DFT results

BeZnCd₂SeTe₃ [Amm2] was studied in HSE (remark: doubtful: it includes the strain energy of another functional's geometry), where its energy of mixing from BeZn3SeTe3 and BeCd3SeTe3 in the Amm2 structure equals 8.000 meV/atom.